Simulation summary

| compound | space group | case | method | remark | result |
|---|---|---|---|---|---|
| B8 aluminum arsenide | - | - | OFR2 | - | N(E) within ~0.4 eV of EF 0.225 states/eV per atom |
| cubic LiIrNiGa | #216 | - | HSE06 hybrid DFT | - | N(E) within ~0.4 eV of EF 0.255 states/eV per atom |
| monoclinic AgLaPdPtAl2 | #13 | superlattice with a 2 + 2 repeat | r2SCAN meta-GGA | - | volumetric mass density 8.562 g/cm^3; mean NN distance 2.681 Å; lattice parameter a 7.089 Å; lattice parameter b 8.730 Å; length of lattice vector c 7.550 Å; β (conventional cell) 90.02 ° |
| orthorhombic V2Ni3Pd3 | #47 | superlattice with a 1 + 1 repeat | PET-OMat-S (machine-learned potential) | - | formation energy per atom -0.20 eV/atom |
| PbZnSe2 | - | isolated sheet | HSE06 hybrid DFT | - | calculated bandgap energy 1.07 eV |
| ordered chalcopyrite zinc tin phosphide | - | - | DFT (PBEsol) | - | orientationally averaged effective hole mass (harmonic average) 0.145 m_0 |
| monoclinic Po3AsP | #10 | superlattice with a 1 + 1 repeat | rev-vdW-DF2 | - | formation energy per atom 0.15 eV/atom |
| trigonal LiYbAg2SbP | #164 | superlattice with a 2 + 2 repeat | r2SCAN meta-GGA | doubtful | calculated bandgap energy 0.00 eV |